DFT-PBEsol run on Pd₂ZnSi₂ [C2/m, no. 12] finished: elastic Debye temperature θ_D = 346.9 K
BEEF-vdW run on WPt₁₄Pd [P4/mmm, no. 123], neutral platinum monovacancy (V(Pt)) (site 4 of 5), 32-atom supercell, referenced to the pure elements finished: formation enthalpy = 1.11 eV
DFT-PBEsol run on BaNiO3 [P63mc], Re substituting for Ni, 1 in 6 finished: total magnetization of the cell = 3 μB, maximum atom-resolved spin moment = 1.072 μB
DFT (LDA) run on ScTiO [P4/nmm] (remark: doubtful: it includes the strain energy of another functional's geometry) finished: heat of formation = -2.31 eV/atom
DFT-HSE06 run on Ca6Mg2O [Fm-3m] (remark: doubtful: it includes the strain energy of another functional's geometry) finished: heat of formation = -0.63 eV/atom
r2SCAN+SOC run on WMoGe₂Si₂ [P4/mmm, no. 123], (110) face, 9.2 Å thick film finished: WF = 4.31 eV
DFT-HSE06 run on ordered HgSe₀.₅Te₀.₅ [I4̄2d, no. 122], (110) face, 6.7 Å thick film finished: calculated E_g^dir = 1.370 eV
DFT-HSE06 run on ScZn₃GaO₆ [R3m, no. 160], neutral zinc monovacancy (V(Zn)) (site 3 of 3), periodic cell with 33 atoms finished: calculated widest DOS gap near the Fermi level E_F = 2.256 eV, calculated electronic gap between occupied and empty levels = 0.429 eV, total magnetization of the cell = 2 μB, maximum atom-resolved spin moment = 0.672 μB
rev-vdW-DF2 run on Ba3Pt7Ga2 [C2/m], (100) surface, 13.8 Å film (remark: doubtful: it includes the strain energy of another functional's geometry) finished: specific surface energy = 1.14 J m-2
DFT (LDA) run on Ga4Al3P2As5 [Cm], neutral As vacancy (site 5 of 5), 42-atom cell, from the pure elements (remark: doubtful: it includes the strain energy of another functional's geometry) finished: formation enthalpy = 4.00 eV
HSE12s run on Fe₂Pd₆Ag, thin (001)-oriented layer, ~8 Å thick, indexed on the ordered crystal's axes, outermost Fe replaced by Mn finished: mean density of states in a window of roughly ±0.2 eV centred on E_F = 0.301 states/eV per atom, degree of spin polarisation around E_F = -33.45 %, maximum atom-resolved spin moment = 4.589 μB
DFT-PBEsol run on ZrVGe [I4/mmm], (001) surface, 14.4 Å film finished: specific surface energy = 1.92 J m-2
DFT-r2SCAN run on Ba₂AuInO₄ [P4/mmm, no. 123], cobalt-for-gold substitution (Co(Au)), 1 out of 4 finished: lattice parameter a = 4.164 Å, unit cell dimension c = 8.425 Å, average distance from the impurity site to the 2 nearest atoms = 1.764 Å, relative change in mean atomic volume = -1.028 %
DFT-PBEsol run on Ca₂Cr₃O₈ [C2/m, no. 12], (110) face, 15.3 Å thick film finished: WF = 4.11 eV
AM05 run on In₆As₅Sb [P1̄, no. 2], selenium-for-arsenic substitution (Se(As)) (site 2 of 3), 1 out of 10 finished: mean density of states in a window of roughly ±0.4 eV centred on E_F = 0.449 states/eV per atom
DFT-r2SCAN run on Nb4Rh5As5 [I-4], Sb substituting for As (8-fold site), 1 in 15 finished: energy of substitution = 0.17 eV
DFT-r2SCAN run on LaAu₂Ge₂ [P4/nmm, no. 129], neutral interstitial oxygen (Oᵢ), periodic cell with 40 atoms finished: mean density of states in a window of roughly ±0.4 eV centred on E_F = 0.325 states/eV per atom
BLYP run on CaCu2Zn2 [I4/mmm], (100) surface, 6.2 Å film (remark: doubtful: it includes the strain energy of another functional's geometry) finished: specific surface energy = 0.96 J m-2
DFT-r2SCAN run on KIn2ClBr2 [I4/mmm], neutral Br vacancy, 30-atom cell, from the pure elements finished: formation enthalpy = 3.02 eV
TPSS run on ordered In₀.₇₅Ga₀.₂₅P [Pm3̄m, no. 221] finished: mean density of states in a window of roughly ±0.4 eV centred on E_F = 0.455 states/eV per atom
PET-OMat-S (machine-learned potential) run on Fe₂PtPdNi₂ [P4/mmm, no. 123] finished: bulk modulus B = 159 GPa
r2SCAN+rVV10 run on ordered InSe₀.₅S₀.₅ [Imm2, no. 44], neutral interstitial hydrogen (Hᵢ), 32-atom supercell, referenced to the pure elements finished: formation enthalpy = 1.60 eV
PET-OMat-S (machine-learned potential) run on CrIrCo2 [Cmcm] finished: bulk modulus B = 225 GPa
HSE12s run on In₃CuAl₃Ge₂ [P6̄2m, no. 189] finished: cell volume per atom = 19.5 Å^3/atom